Formula; Space group; Case; Theory; r2SCAN E_ads(H2, molecular) [eV]
Lu2Mo4O15; P21/c; (100) surface; r2SCAN meta-GGA; -0.12
zirconium monogermanide(110) surface; Pnma, orthorhombic; -; r2SCAN meta-GGA; -0.35